First-principles data

Crystal & System & Functional & Remark & Result \\
\hline
Si(100)-(2×1):H with one H bonded to each Si of every dimer & band of the C-C stretch of CH3 bonded to C (mixed with the wag of CH2 bonded to C and Si; one mode per cell) at the reacting site after the step Si-H* + Si(nPr)Cl3 → Si-Si(nPr)Cl2* + HCl, 1.2 nm² cell & rev-vdW-DF2 & the product may have lower forms & harmonic wavenumber 1019 cm^-1 \\
amorphous SiO$_2$ surface model (OH coverage = 4.1 nm⁻²) & band of the Si-O stretch of OH bonded to Si (mixed with the motion of the slab's own bonds; the lower in wavenumber of 2 such; 2 modes per cell) at the reacting site after the step O-H* + O-HfCl3* → (O)2HfCl2* + HCl (earlier: HfCl4 binds at O-H and loses Cl as HCl), 1.5 nm² cell & r2SCAN+rVV10 & such values missed their lab check in r2SCAN+rVV10; one small patch, and a learned potential made the glass; the product may have lower forms & intensity-weighted mean harmonic frequency 961 cm^-1; harmonic frequency ω of the deuterated analog (D for H) 939 cm^-1 \\